First-principles data

| Crystal | Symmetry | System | Functional | Remark | VBM depth below vacuum [eV] | experiment |
|---|---|---|---|---|---|---|
| CaC2-I(110) | No. 139 | 13.5 Å thick film | PBEsol | - | 4.91 | - |
| Ge4SSe3 | Pmc21 | sheet, 1 layer | LDA | - | 4.44 | - |
| In4GaPAs4 | R3m | (11-20) surface, 8.4 Å film | PBEsol | - | 5.01 | - |
| YNbO4(010) | No. 13 | 10.8 Å thick film | PW91 | - | 7.07 | - |
| InS | - | ultrathin sheet | r2SCAN | - | 6.69 | - |
| Hf3S4Se2 | C2/m | sheet, 2 layers | rev-vdW-DF2 | - | 6.09 | - |
| CsI | Fm-3m | (110) surface, 13.5 Å film | SCAN | - | 5.35 | CsI (Pm-3m): ionisation energy 6.4 eV (photoemission threshold) |
| Ge2BiSbTe5(010) | No. 8 | 6.1 Å thick film | PBE | - | 4.47 | - |
| ordered InSe0.5S0.5 | No. 186 | ultrathin sheet, 2L | PBE+D3(BJ) | doubtful | 6.04 | - |
| chalcopyrite AgInSe2 | I-42d | (110) surface, 4.3 Å film | rev-vdW-DF2 | - | 6.03 | - |
| CdS(11-20) | No. 194 | 11.5 Å thick film | PBEsol | - | 6.20 | CdS (phase not stated): ionisation energy 7.26 eV (photothreshold) |
| chalcopyrite CuGaSe2(110) | - | 3.9 Å thick film | PBE | - | 5.50 | - |